Calculated properties

Calculations on K6F4BrCl in C2/m, no. 12 with HSE06 (remark: doubtful: it includes the strain energy of another functional's geometry) yield a K3F2Br–K3F2Cl mixing energy (Immm endmembers as reference) of 1.574 meV atom⁻¹.